Calculated properties

- MnGa2S4 in I-4, +3% biaxial strain in the (001) plane: hybrid DFT (HSE06) largest atomic spin magnetic moment 4.519 Bohr magnetons, E_strain 5.815 meV atom⁻¹, avg. in-plane stress (+ = tension) 1.361 GPa
- Fe3 In4 Ru1 Sc4 in Imm2: hybrid DFT (HSE06) largest atomic spin magnetic moment 2.720 Bohr magnetons
- Mo1 S3 Te1 Ti1 in P3m1: HISS largest atomic spin magnetic moment 0.025 Bohr magnetons
- F6 Mg1 Rh1 in R3̄: DFT (r2SCAN) largest atomic spin magnetic moment 0.636 Bohr magnetons
- Ni1 O3 Zr1 in R3̄: hybrid DFT (HSE06) largest atomic spin magnetic moment 1.756 Bohr magnetons
- Mn1 O3 Si1 in R3̄, at the lattice parameters of MnGeO₃: optB88-vdW largest atomic spin magnetic moment 4.416 Bohr magnetons
- Fe1 O3 Sr2 in Immm: DFT (r2SCAN) largest atomic spin magnetic moment 3.473 Bohr magnetons [experiment: Fe1 O3 Sr2 (phase not stated): ordered moment 3.1 μB (for Fe)]
- orthorhombic CuGeO₃, (001) biaxial strain, ε = +1%: DFT (LDA) (remark: not the ground state) largest atomic spin magnetic moment 0.000 Bohr magnetons